We ran HSE06 hybrid DFT on U2Nb (P6/mmm) and found that its DOS near E_F (about ±0.2 eV) is 0.989 states/eV per atom and its ⟨v_F⟩ is 3.402 10⁵ m/s.